We ran revPBE on a (010) slab of ordered Sn$_{0.5}$Ge$_{0.5}$S (space group Cm) (3.9 Å thick film) and found that its ionisation energy is 4.78 eV.
When Ta3GeSi5 (space group C2) is calculated with PBEsol, the lattice constant a is 4.791 angstrom, the cell parameter along the b axis is 8.311 angstrom, the unit-cell parameter c is 6.585 angstrom, the volumetric mass density is 9.575 g/cm3, the mean distance to the closest neighbouring atom is 2.565 angstrom and the lattice angle β of the conventional cell is 90.09 deg.
We ran PBE on a (100) slab of α-cristobalite-like CO$_{2}$ (8.2 Å thick film) and found that its electron affinity χ is 4.25 eV.
When a sheet of Ge2SbAlSe5 (space group P3m1) (1 layer) is calculated with rev-vdW-DF2 (remark: doubtful), the ionisation energy is 4.96 eV.
When RuNiAl2 (space group P4/mmm) is calculated with RPBE (remark: doubtful: it includes the strain energy of another functional's geometry), the ΔH$_{f}$ is -0.65 eV atom⁻¹.
We ran PET-OMat-S (machine-learned potential) on ordered GaSb$_{0.75}$P$_{0.25}$ (space group P$\bar{4}$3m) and found that its polycrystalline transverse sound velocity is 2.458 km/s and its Debye temperature Θ$_{D}$ from the average sound velocity is 268.8 K.
When Al$_{2}$N$_{4}$Zn$_{3}$ (space group C2/c) is calculated with PBEsol, the volume is 13.9 Å^3/atom.
When a sheet of Al$_{2}$GaIn$_{3}$Se$_{6}$ is calculated with PBE, the mean distance to the closest neighbouring atom is 2.573 angstrom, the z$_{max}$ − z$_{min}$ of the atomic positions is 5.145 angstrom, the lattice constant a is 6.805 angstrom, the average bond length from Ga to its 4 closest atoms is 2.603 angstrom and the average bond length from Al to its 4 closest atoms is 2.544 angstrom.
We ran optB86b-vdW on a (100) film of Al$_{3}$AsP$_{2}$ (film thickness ~8 Å, {110}-oriented with respect to the parent cubic axes, Sb in place of the outermost As) and found that its ionisation energy is 5.63 eV.
When a Bi-for-Si substitution in ordered Sn$_{1.5}$Si$_{1.5}$N$_{4}$ (space group P$\bar{6}$) (1 out of 6) is calculated with PBEsol (remark: doubtful: the k-mesh, or the interpolation on it, may be too coarse), the net spin magnetic moment per cell is 0.314 μB and the maximum atom-resolved spin moment is 0.061 μB.
When a (010) slab of ordered Hf$_{0.5}$Zr$_{0.5}$O$_{2}$ (space group Pmmn) (5.4 Å thick film) is calculated with LDA, the ionisation energy is 5.14 eV.
We ran LDA on a (100) slab of Ge$_{2}$NiPt (space group Pmn2$_{1}$) (3.6 Å thick film) and found that its average DOS within approximately ±0.4 eV of the Fermi level is 0.503 states/eV per atom.